We ran r2SCAN meta-GGA on cubic Zn$_{13}$Na (space group Fm$\bar{3}$c, #226) (remark: metallic, and in good metals electrons carry most of the heat) and found that its bulk/shear modulus ratio is 1.39, its longitudinal wave velocity is 4.86 km s⁻¹, its transverse speed of sound is 2.94 km s⁻¹, its Debye velocity is 3.25 km s⁻¹, its T$_{Debye}$ is 387 K and its minimum lattice thermal conductivity κ$_{min}$ is 0.95 W m-1 K-1.
When tetragonal PuPaO$_{4}$ (space group I4$_{1}$/amd, #141) is calculated with r2SCAN meta-GGA, the ΔE$_{hull}$ is 0.0 meV atom⁻¹, the E$_{coh}$ per atom is 7.36 eV per atom, the mass density is 11.09 g/cm^3 and the ΔE$_{f}$ with SOC is -3.871 eV per atom.
We ran r2SCAN meta-GGA on Ta3Ni2Pt3 (space group Immm) and found that its Fermi-level DOS including spin-orbit effects is 0.82 per eV per atom and its spin-orbit-corrected cohesive energy E$_{coh}$ is 6.42 eV per atom.
When orthorhombic InPd$_{4}$Ti$_{5}$ (space group Pmmm, #47) is calculated with r2SCAN meta-GGA, the largest spin magnetic moment in an atom-centered sphere is 0.72 Bohr magnetons.
We ran r2SCAN meta-GGA on Ag2Zn3Ga3 (space group C2/m) and found that its Ag 4d partial density of states at the Fermi level per eV per Ag atom is 0.051, its Zn 3d partial density of states at the Fermi level per eV per Zn atom is 0.007, its Ga 4s partial density of states at the Fermi level per eV per Ga atom is 0.082 and its Ga 4p partial density of states at the Fermi level per eV per Ga atom is 0.30.
When Ru-99 Mossbauer data on tetragonal Ru$_{3}$V$_{2}$ (space group I4/mmm, #139) is calculated with r2SCAN meta-GGA, the mean isomer shift δ with respect to metallic ruthenium is 0.00 mm/s.
When orthorhombic MgLa$_{2}$Ca (space group Immm, #71) is calculated with r2SCAN meta-GGA, the worst-axis ρ$_{0λ}$ is 27.9 ×10⁻¹⁶ Ω m².
When HgRh(SO4)2 (space group P-1) is calculated with r2SCAN meta-GGA, the magnitude of the Hg spin magnetic moment with spin-orbit coupling is 0.33 Bohr magnetons.
When monoclinic Al$_{3}$W (space group C2/m, #12) is calculated with r2SCAN meta-GGA, the mean atomic volume is 15.0 A^3/atom.
We ran r2SCAN+rVV10 on tetragonal Cu$_{2}$AsTe$_{4}$ (space group P$\bar{4}$2m, #111) (remark: metallic, and in good metals electrons carry most of the heat) and found that its bulk/shear modulus ratio is 3.01, its longitudinal wave velocity is 3.19 km s⁻¹, its transverse speed of sound is 1.53 km s⁻¹, its Debye velocity is 1.72 km s⁻¹, its T$_{Debye}$ is 169 K and its minimum lattice thermal conductivity κ$_{min}$ is 0.38 W m-1 K-1.
We ran HSE06 hybrid DFT on orthorhombic Np$_{2}$RhRbS$_{4}$ (space group Cmcm, #63) and found that its calculated E$_{g}$ is 0.00 eV.
When monoclinic Po$_{2}$Se$_{3}$ (space group C2/m, #12) is calculated with r2SCAN+rVV10, the calculated band gap including spin-orbit coupling is 0.00 eV.
We ran HSE06 hybrid DFT on cubic CeRb$_{6}$Cl$_{8}$ (space group Fm$\bar{3}$m, #225) and found that its calculated E$_{g}$ is 0.17 eV.
We ran r2SCAN meta-GGA on monoclinic TlVO$_{2}$(SO$_{4}$)·3H$_{2}$O (space group P2$_{1}$, #4) and found that its calculated minimum direct band gap with spin-orbit coupling is 3.03 eV.
We ran r2SCAN meta-GGA on hexagonal Pt$_{4}$PrB (space group P6/mmm, #191) and found that its Drude plasma frequency is 3.92 eV, its v$_{F}$,rms is 6.02 ×10⁵ m/s, its interconnect figure of merit ρλ is 20.9 ×10⁻¹⁶ Ω m², its plasma frequency along the direction where it is lowest is 2.63 eV, its largest principal value of ω$_{p}$ is 5.67 eV and its best-axis ρλ is 10.9 ×10⁻¹⁶ Ω m².
We ran r2SCAN meta-GGA on orthorhombic GaBaLiO$_{3}$ (space group Cmcm, #63) and found that its ΔE$_{hull}$ is 32 meV atom⁻¹, its E$_{coh}$ per atom is 4.91 eV per atom and its mass density is 5.75 g/cm^3.